First-principles data

| compound | space group | method | formation energy [eV per atom] |
|---|---|---|---|
| Ti2NiIr | Fm-3m, #225 | r2SCAN | -0.67 |
| CeUH2Cl4 | P-6m2 | r2SCAN+rVV10 | -1.89 |
| Ba2CaSnS4 | P2/m | r2SCAN+rVV10 | -1.90 |
| YAu2Cd | Fm-3m, #225 | r2SCAN | -0.72 |